Simulation summary

- Ga2Nb3 (P4/mbm): GGA-PBEsol enthalpy of formation -0.40 eV/atom
- AuPd3In4 (P3m1): LDA (remark: doubtful: it includes the strain energy of another functional's geometry) enthalpy of formation -0.19 eV/atom